The (11$\bar{2}$0) face of NiAl (space group R$\bar{3}$m, #166) (4.1 Å thick film) was studied in DFT-PBE, where its density of states within about 0.2 eV of the Fermi energy equals 0.908 states/eV per atom.

The (110) surface of NbFeZn2 (space group P4/mmm) (7.7 Å film) was studied in BLYP, where its density of states within about 0.2 eV of the Fermi energy equals 0.661 states/eV per atom, its DOS spin polarization near E$_F$ equals -23.25 % and its highest spin moment of any atom equals 2.444 μ_B.